Simulation summary

Q: What does r2SCAN meta-GGA give for monoclinic La3Pt4P2 (No. 12)?
A: The volume is 21.8 Å³ per atom.

Q: What does r2SCAN meta-GGA give for ScAuIn (P63/mmc)?
A: The volume is 20.2 Å³ per atom.